α-cristobalite SiO2(101) surface with 4.9 single silanol groups per nm², band of the bend of OH bonded to Si (mixed with the Si-O stretch of O bonded to B and Si; Si-O stretch of OH bonded to Si; 2 modes per cell) at the reacting site after the step O-H* + BCl3 → O-BCl2* + HCl, A_cell = 1.6 nm² | DFT (PBEsol) (remark: not checked against measurements; the product may have lower forms; rough, from few k-points) | infrared intensity (per cell, summed over both in-plane directions): 200 km/mol
monoclinic HfO2 in P21/c, #14, Si replacing Hf complexed with Si replacing Hf, net magnetization 0 μB (q = 0), 1 μB (q = -1) | DD-r2SCAN (remark: one charge is never the lowest (negative U); one vibration describes it poorly; from an extrapolated curve; such barriers missed their lab check, and real ones can be far lower) | classical capture barrier from the configuration-coordinate curves (electron capture at charge 0): 0.42 eV | Marcus capture barrier (electron capture at charge 0): 0.18 eV